DFT results

At the r2SCAN+rVV10 with HSE06 band edges level, cubic Co(110) deposited on orthorhombic SrN6(011) (remark: this method failed a lab check: a barrier's change between two metals on one substrate) shows an n-type SBH of 2.62 eV and a p-type SBH of 2.29 eV.

As measured, AgInSe2 (I-42d) has an electronic permittivity of 7.2 (298 K). According to r²SCAN, AgInSe2 (I-42d) (remark: a coarse k-mesh leaves it low) has an optical relative permittivity ε_opt of 7.8.